Calculated properties

[HSE06] Cs₃Sb₂I₃Br₆ (space group P3m1, no. 156): computed band gap = 2.17 eV
[HSE06] GeSi₂O₆ (space group C2, no. 5): computed band gap = 6.81 eV
[anisotropic Eliashberg theory in PBEsol] Hf2InC MAX phase (space group P63/mmc): superconducting transition temperature from anisotropic Eliashberg theory = 0.0 K
[LDA] LiTaMoO₆ (space group P2₁/c, no. 14): crystal density = 6.74 g/cm^3
[r2SCAN] LaBiO₂Cl₂ (space group P4mm, no. 99): heat of formation = -2.45 eV/atom
[r2SCAN+rVV10] BaPb (space group Cmcm, no. 63): heat of formation = -0.79 eV/atom [measured: formation enthalpy -150 kJ/mol]
[HSE06] BeB2Se4 (space group Pc): computed band gap = 2.91 eV
[r2SCAN] Zr₃P₂Te (space group R3̄m, no. 166): bandwidth of hyperbolic dispersion = 0.00 eV, metric chroma (C*) = 14, CIE L* = 76, a* = 2, colour coordinate b* = 14, lowest principal plasma energy = 2.69 eV
[r2SCAN] SrPb₃ (space group Pm3̄m, no. 221): crystal density = 9.40 g/cm^3, energy above the convex hull of competing phases = 8 meV atom⁻¹, cohesive energy per atom = 3.01 eV/atom, density of states at the Fermi energy = 0.25 per eV per atom
[r2SCAN] Bi2HgSnF5 (space group P-1), no spin: volume per atom = 20.6 Å3/atom
[r2SCAN] PdH (space group R3̄m, no. 166): heat of formation = -0.06 eV/atom
[r2SCAN] NaSnP (space group R3m, no. 160): volume per atom = 26.1 Å3/atom